Calculations on YCd4PO4 [P4/mmm] with PBE yield a bulk modulus K of 87 GPa.

Calculations on NiFe₂Ir [P3m1, No. 156] with r2SCAN yield a net magnetization of 1.75 μB per atom.